Formula	Symmetry	Method	Calculated band gap [eV]
vanadium phosphide (VP)	I4$_{1}$md, no. 109	HSE	0.00